Simulation summary

amorphous Al2O3 on amorphous InGaZnO4, O atom (bonded to 1 Ga at 1.91 Å, 1 Sn at 2.03 Å and 1 In at 2.14 Å; bonded to the added Sn; 1.5 Å into the amorphous InGaZnO4 from the interface) at Sn on Ga's site with added F (charge 0; 2.8 Å into the amorphous InGaZnO4 from the interface) in a stack / r2SCAN ΔSCF on HSE06 geometries (remark: atoms' shifts narrowly missed their lab check; one small model of the interface; includes a wider rearrangement of the stack) / XPS binding-energy shift of O 1s from the same atom's defect-free value 0.38 eV